First-principles data

Within r2SCAN+U, trigonal SrCo$_2$(PO$_4$)$_2$ in P-3 is found to have a bulk modulus of 87 GPa. orthorhombic HgCdPCl in Pmma was studied in HSE06 with spin-orbit coupling, where its excess of the least direct gap over the band gap by HSE06 with spin-orbit coupling equals 0.00 eV and its narrowing of HSE06's band gap by spin-orbit coupling equals -0.01 eV.